First-principles data

cubic Mg1 Ru2 Sc1 in Fm3̄m by anisotropic Eliashberg theory in PBEsol => superconducting transition temperature from anisotropic Eliashberg theory 1.9 K
ScZrPS in P4/mmm by anisotropic Eliashberg theory in PBEsol => superconducting transition temperature from anisotropic Eliashberg theory 4.8 K
orthorhombic B1 Be1 Hf2 Zn1 in Amm2 by anisotropic Eliashberg theory in PBEsol => superconducting transition temperature from anisotropic Eliashberg theory 0.0 K
cubic Ga1 Ge1 Pd1 in F4̄3m by anisotropic Eliashberg theory in PBEsol => superconducting transition temperature from anisotropic Eliashberg theory 2.1 K